Computed values

We ran DFT (r2SCAN) on Si at the (11-23)[1-100] symmetric tilt grain boundary in hcp Ru (substituting on the most open Ru site, one solute atom per 0.83 nm²) (remark: this method missed its lab check) and found that its segregation energy ΔE$_{seg}$ from a bulk Ru substitutional site (negative if bound) is -0.57 eV.